Within HSE06 hybrid DFT, the (010) surface of Au7Zn2Ga2 (space group Imm2) (18.5 Å film) (remark: doubtful: it includes the strain energy of another functional's geometry) is found to have a specific surface energy of 0.6 J/m^2.

Within r2SCAN meta-GGA, the point defect Sn_Al in Nb5Al (space group C2/m) (1 in 4) is found to have an a-axis lattice constant of 4.514 Å, a cell parameter along the b axis of 13.74 Å, a unit cell dimension c of 3.455 Å, an average nearest-neighbor distance at the 14-coordinate dopant site of 3.068 Å and a ΔV_atom/V_atom of 1.209 %.

Within r2SCAN meta-GGA, the point defect V_F (q = 0) (site 3 of 3) in PdGaF6 (space group P-1) (32-atom cell) is found to have a density of electronic states g(E) within roughly 0.4 eV on either side of the Fermi level of 0.333 states/eV per atom.

Within r2SCAN meta-GGA, Au5Cu (space group Cmmm) is found to have a heat of formation of 0.0 eV/atom.

Within r2SCAN meta-GGA, Ca8Bi3AsO2 (space group Amm2) is found to have a harmonic mean of the directional hole effective masses of 0.260 m_0 and an energy relative to the composition-weighted average of Ca4Bi2O and Ca4As2O in their I4/mmm forms of 5.702 meV/atom.

The point defect V_Na (q = 0) (site 2 of 4) in Na4TiO4 (space group P-1) (36-atom cell, from the pure elements) was studied in SevenNet-0 (machine-learned potential), where its defect formation energy equals 3.1 eV.

Te substituting for I in SrHOI (space group P63mc) (1 in 8) was studied in MACE-MPA-0 (machine-learned potential), where its substitution energy E_sub equals 1.9 eV.

Within DFT-LDA, the point defect Cl_Os (q = 0) in OsTlCl6 (space group R-3m) (32-atom cell) is found to have a total magnetization of the cell of 3.001 Bohr magnetons and a largest on-site spin moment of 1.709 Bohr magnetons.

The point defect Ge_C (site 3 of 3) in Sn3Si4C3 (space group P1) (1 in 9) was studied in r2SCAN+SOC, where its density of electronic states g(E) within roughly 0.4 eV on either side of the Fermi level equals 0.138 states/eV per atom.

Within HSE06 hybrid DFT, RaSrCdSb2 (space group Cmc21) is found to have an a-axis lattice constant of 4.887 Å, a cell parameter along the b axis of 19.09 Å, a unit cell dimension c of 7.880 Å, a crystal density of 6.048 g/cc, an average nearest-neighbour interatomic distance of 3.141 Å and a closest atom–atom distance of 2.908 Å.

The (010) facet of Ba3Sr2Pd (space group Immm) (9.3 Å film) was studied in r2SCAN meta-GGA, where its specific surface energy equals 0.3 J/m^2.

A two-dimensional crystal of Sn2Te2Se was studied in r2SCAN meta-GGA, where its a-axis lattice constant equals 4.185 Å and its geometric thickness (center to center of the outermost atoms) equals 6.839 Å.

The (101) facet of SrRhGa (space group P4/nmm) (7.5 Å film) was studied in PET-OMAD-S (machine-learned potential), where its specific surface energy equals 0.8 J/m^2.

Within HSE06 hybrid DFT, NaAg3ZrS4 (space group P-43m) is found to have a crystal density of 4.040 g/cc, an average nearest-neighbour interatomic distance of 2.534 Å, an a-axis lattice constant of 6.150 Å and a mean separation ⟨d⟩ between sulfur and its 5 closest neighbors of 2.621 Å.

Within HSE06 hybrid DFT, Lu4SO7 (space group Cm) is found to have an electron effective mass of 1.43 m_0.

Within r2SCAN meta-GGA, Zr5Ta3C4 (space group Cm) is found to have a mean separation ⟨d⟩ between tantalum and its 3 closest neighbors of 2.164 Å and a mean separation ⟨d⟩ between zirconium and its 3 closest neighbors of 2.307 Å.